First-principles data

Sr$_{2}$Pt$_{3}$CuSi$_{4}$ (space group P-4m2) / r²SCAN (remark: metallic, and in good metals electrons carry most of the heat) / ratio of bulk to shear moduli (K/G) 2.45 / v$_{l}$ 4.64 km/s / shear-wave speed c$_{s}$ 2.39 km/s / v$_{m}$ 2.67 km/s / Debye temperature T$_{D}$ 303 K / minimal lattice thermal conductivity (k$_{min}$) 0.76 W/mK